First-principles data

ωB97M-V//ωB97X-D3(BJ) run on gaseous ZrCl(OMe), name: chloro(methoxo)zirconium (remark: not checked against measurements; a ground state's spin is unsure; not a one-electron transition, so may not be a spectrum's first strong band) finished: ionisation energy (vertical) = 6.68 eV